First-principles data

| Crystal | Symmetry | System | Theory | Result |
|---|---|---|---|---|
| Ir | Fm-3m, cubic | Ag randomly substituted for Ir, 5.8 for every 100 atomic sites of the perfect crystal | DFT-PBEsol | minimum Ag–Ag nearest-neighbor distance 2.67 Å; minimum Ag–Ir nearest-neighbor distance 2.70 Å; minimum Ir–Ir nearest-neighbor distance 2.63 Å |
| Ta | Im-3m, cubic | Ag randomly substituted for Ta, 12.0 for every 100 atomic sites of the perfect crystal | DFT-PBEsol | minimum Ag–Ag nearest-neighbor distance 2.78 Å; minimum Ag–Ta nearest-neighbor distance 2.77 Å; minimum Ta–Ta nearest-neighbor distance 2.70 Å |